titanite-type CaGe2O5 (C2/c), under uniaxial strain of -1% in the [010] direction by RS-DDH → calculated band gap 5.72 eV
GaMg3Sr2 (R-3m) by DFT-HSE06 → calculated band gap 0.00 eV
aluminum sulfide (Imm2), using the Al2Se3 cell parameters by DFT-HSE06 → calculated band gap 3.26 eV; vs experiment: unstrained Al2S3 (α, P61): band gap 4.1 eV (300 K)
Sc2InAlN4 (P2/m), +2.4% uniaxial strain along [100] by evGW0@PBEsol → calculated band gap 2.82 eV